DFT results

With r2SCAN, we obtain for SrBi2Al2O7 (space group R32, No. 155) a square root of the c-axis mean-square displacement (MSD) of O at 298 K of 0.136 Å and a root-mean-square displacement of oxygen perpendicular to the c axis at 298 K of 0.120 Å.
Calculations on Zn2SnS4 (space group I-42m, No. 121) with r2SCAN yield a h⁺ polaron eff. mass of 1.2 m0.
With r2SCAN + SOC, we obtain for Ra2ZnIrO6 (space group Fm-3m) a magnetic anisotropy energy density of 1.76 MJ/m³ and a magnetocrystalline energy of 1.5 meV per magnetic atom.
With r2SCAN, we obtain for MgTi4GaC2 (space group P-6m2, No. 187) a number of electrons per f.u. not assigned to any atom of 0.07.
Calculations on Tl2PbHgCl4 (space group C2/m, No. 12) with r2SCAN+rVV10 yield an asymmetry parameter η of the Tl EFG tensor of 0.04, an EFG V_zz (Hg) of -2.52 ×10²¹ V/m² and an asymmetry parameter η of the Hg EFG tensor of 0.73.
Calculations on Ba2As (space group Cmce) with r2SCAN+rVV10 yield an EFG V_zz (Ba) of 0.99 ×10²¹ V/m², an asymmetry parameter η of the Ba EFG tensor of 0.03, an unsigned quadrupole coupling constant (QCC) of Ba of 5.63 MHz, a highest-frequency Ba NQR line of 2.82 MHz, an EFG V_zz (As) of 2.71 ×10²¹ V/m² and an asymmetry parameter η of the As EFG tensor of 0.06.
Calculations on La4IrS3 (space group Cmmm, No. 65) with r2SCAN+rVV10 yield an EFG V_zz (Ir) of -34.5 ×10²¹ V/m², an asymmetry parameter η of the Ir EFG tensor of 0.12, an unsigned quadrupole coupling constant (QCC) of Ir of 681 MHz and a highest-frequency Ir NQR line of 341 MHz.
Calculations on Sc4PdPt2Zn (space group R-3m, No. 166) with r2SCAN yield an EFG V_zz (Pt) of 1.73 ×10²¹ V/m² and an asymmetry parameter η of the Pt EFG tensor of 0.00.
Calculations on Sr5As3 (space group P6_3/mcm, No. 193) with r2SCAN+rVV10 yield a centroid of the occupied As 4s PDOS (E_VBM = 0) of -10.04 eV and a centroid of the occupied As 4p PDOS (E_VBM = 0) of -2.00 eV.
With r2SCAN+rVV10 with HSE06 band edges, we obtain for the SnS/Bi2Te2S vdW heterojunction (remark: unreliable, as it has next to no gap) a ΔE_c (top layer relative to the bottom layer) of 1.974 eV.
Calculations on PdS2 on PtSeTe with r2SCAN+rVV10 yield an interlayer adhesion energy of 17.73 meV/Å^2 and an interfacial dipole of 0.075 eV.
With r2SCAN + SOC, we obtain for Co5NiGa6 (space group Cmmm, No. 65) a magnetic anisotropy energy density of 0.086 MJ/m³ and a magnetocrystalline energy of 0.015 meV per magnetic atom.
Calculations on hole carriers in magnesium monosulfide (space group R3m, No. 160) with HSE06 + SOC yield a peak τ-scaled power factor σS²/τ at 300 K of 7.4 ×10¹⁰ W/(m K² s) and a peak τ-scaled power factor σS²/τ at 600 K of 23 ×10¹⁰ W/(m K² s).
Calculations on TbVO3 (space group P2_1/c, No. 14) with r2SCAN+U yield an enthalpy of formation of -3.30 eV per atom.
Calculations on orthorhombic distrontium silicide (space group Pnma, No. 62) with r2SCAN + SOC (remark: The undoped crystal's own electrons and holes change the coefficient by 10 μV/K or more up to 10¹⁸ per cm³ at 600 K and up to 10¹⁹ at 900 K, and the second set's often at heavier doping and lower temperature too. Those values, of which some even have their sign reversed, hang on the gap, and on giving electrons and holes the same relaxation time. r2SCAN usually makes a gap too narrow) yield a Seebeck coefficient along c at zero doping and T = 300 K of -660 μV K⁻¹.
With r2SCAN+U, we obtain for La2MgMnO6 (space group R-3, No. 148) (T = 600 K) a 50% thermal conductivity accumulation frequency at 100 nm grain size of 119 cm-1 and a 90% thermal conductivity accumulation frequency at 100 nm grain size of 446 cm-1.